With r2SCAN+rVV10, we obtain for Sb4Te2S (space group R-3m) a bulk modulus of 31 GPa.
With DFT (r2SCAN), we obtain for Bi3TlO4Br2 (space group Amm2) a formation energy of -1.23 eV per atom.
With r2SCAN+U, we obtain for Mo2V4O13 (space group P1) a bulk modulus of 69 GPa.
Calculations on Fe2Ba3TeO9 (space group P6_3mc) with r2SCAN+U yield a formation energy of -2.33 eV per atom.
Calculations on Al7Pt4Ho3 (space group C2/m) with DFT (r2SCAN) yield a volume of 18.0 Å³ per atom.
Calculations on stannite-type ZnCu2GeS4 with DFT (r2SCAN) yield a lattice thermal conductivity along a at 300 K by the Boltzmann equation in r2SCAN of 9.61 W/(m K), a lattice thermal conductivity along b at 300 K by the Boltzmann equation in r2SCAN of 9.61 W/(m K), a lattice thermal conductivity along c at 300 K by the Boltzmann equation in r2SCAN of 8.39 W/(m K), a free path beyond which half of the heat is carried at 300 K by the Boltzmann equation in r2SCAN of 168.4 nm, a mean lattice thermal conductivity with one isotope of each element at 300 K by the Boltzmann equation in r2SCAN of 9.31 W/(m K) and a share of the heat-carrying phonons' scattering that is by four-phonon collisions at 300 K by the Boltzmann equation in r2SCAN of 15.0 %.
Calculations on PdMg3 (space group P6_3/mmc) with DFT (r2SCAN) yield a ratio of the second-greatest to the greatest of the three principal plasma energies of 1, a share of sunlight that a flat surface absorbs of 23 %, a transmittance of daylight through a film 10 nm thick of 38 %, a plasmonic quality −ε1/ε2 at 633 nm of 1.04, a reflectance at 633 nm of 69 % and a contrast of the reflectance between polarisations at 633 nm of 0 points.
With TASK, we obtain for CrNa4O5 (space group I4) a calculated excess of the least direct gap over the band gap in TASK of 0.05 eV.
Calculations on MoBi6O12 (space group R-3) with DFT (r2SCAN) yield a lattice thermal conductivity in its best direction at 300 K by the Boltzmann equation in r2SCAN of 1.55 W/(m K).
Calculations on Cu2C6N5H4Br(111) (space group Cc) with r2SCAN+rVV10 (remark: perhaps lowered by a distortion) yield a surface energy of 0.36 J/m².
Calculations on MgTi2O10P2 (space group P2_1/c) with r2SCAN0 (remark: without LO-TO splitting) yield a highest zone-center phonon frequency of 1206 cm⁻¹.
Calculations on Y4Te3Se2S2 (space group C2/m) with hybrid DFT (HSE06) yield a calculated band gap of 2.08 eV.